Computed values

Formula	System	Method	Remark	Lower bound on the base-10 logarithm of the uptake rate on W(110) relative to SiO2 at 250 °C	Upper limit of log10 of the uptake rate on W(110) over that on SiO2 at 250 °C
bare W(110) versus amorphous SiO2 with 4.1 OH per nm²	initial uptake of WCl5 after the inhibitor acetic acid (100 Pa; a layer with a one-molecule gap in each cell wherever it stays), precursor at 10 Pa	transition-state theory on r2SCAN+rVV10 (no better than guessing on published processes)	this method missed its lab check on sticking probabilities; first steps on ideal surfaces, not a film's selectivity; one patch of a glass that a learned potential made; the limits are for a further step that takes 1 s or no time; the slab has a lower form; this approach missed its lab check on selectivity; uptake on W(110) is rough	-7.0	5.7